{"compound": "monoclinic Ru5Rh (001) surface", "space_group": "C2/m, no. 12", "system": "film thickness 8.5 Å", "method": "GGA-PBEsol", "density of states N(E) averaged over approximately E_F ± 0.2 eV [states/eV per atom]": 1.232}
{"compound": "rhombohedral FrICl2 (10-10) surface", "space_group": "R-3m, no. 166", "system": "film thickness 10.9 Å", "method": "HSE", "calculated energy band gap [eV]": 3.45}
{"compound": "Mg4ScSe5", "space_group": "I4/mmm", "system": "(110) surface, 10.8 Å film", "method": "r²SCAN", "work function Φ [eV]": 2.68}
{"compound": "tetragonal ZrRh5In4 (110) surface", "space_group": "P4/mmm, no. 123", "system": "film thickness 6.9 Å", "method": "PET-OMAD-S (machine-learned potential)", "γ_surf [J m⁻²]": 1.22}
{"compound": "Cu3Ge", "space_group": "P63/mmc", "method": "PBEsol+D3(BJ)", "calculated energy band gap [eV]": 0.00}
{"compound": "rhombohedral SrRhF6 (11-20) surface", "space_group": "R-3m, no. 166", "system": "film thickness 3.6 Å", "method": "CHGNet 0.3.0 (machine-learned potential)", "γ_surf [J m⁻²]": 0.10}
{"compound": "tetragonal Hf3Sc3Ru4Ni2", "space_group": "I4/mmm, no. 139", "method": "MACE-MPA-0 (machine-learned potential)", "shear modulus (VRH average) [GPa]": 72.81, "VRH Young's modulus [GPa]": 188.6, "highest phonon frequency at q = 0 for the cell used in the calculation [cm⁻¹]": 261.0, "enthalpy of mixing ΔH_mix from the P4/mmm end members Sc3Ru2Ni and Hf3Ru2Ni [meV/atom]": -41.34, "Voigt-Reuss-Hill Poisson ratio ν_VRH": 0.295, "v_L (polycrystal) [km s⁻¹]": 5.017}
{"compound": "tetragonal Zr5Fe4Rh (110) surface", "space_group": "P4/mmm, no. 123", "system": "film thickness 6.7 Å", "method": "r²SCAN", "work function Φ [eV]": 4.10}